Simulation summary

[r²SCAN] Ru2SrSi (Cmcm, no. 63): mean atomic volume = 20.5 Å^3/atom
[r²SCAN] IrOsTa (Cmcm, no. 63): calculated density = 20.47 g/cm³, decomposition energy (negative if stable) = 182 meV atom⁻¹, crystal binding energy relative to isolated atoms = 8.08 eV atom⁻¹, density of states at the Fermi level = 0.76 per eV per atom
[GGA-PBEsol] RhCo2 (Pnma, no. 62): mean atomic volume = 11.6 Å^3/atom
[r²SCAN+D4] NbO2I (Pnma): mean atomic volume = 19.6 Å^3/atom
[AFQMC on cohesion (with the RPA's size correction)] BaPbO3 (Imma): auxiliary-field QMC cohesive energy E_coh = 4.70 eV atom⁻¹, fraction of the cohesive energy due to electron correlation = 49 %
[HSE] WAg2Cs4SiS8 (C2, no. 5): calculated density = 3.83 g/cm³, decomposition energy (negative if stable) = 36 meV atom⁻¹
[r²SCAN+rVV10] MoCu2O6 (C2/m, no. 12): calculated bandgap = 0.26 eV
[r²SCAN+rVV10] VSbF8 (Imm2, no. 44): calculated density = 4.83 g/cm³, decomposition energy (negative if stable) = 130 meV atom⁻¹, crystal binding energy relative to isolated atoms = 4.17 eV atom⁻¹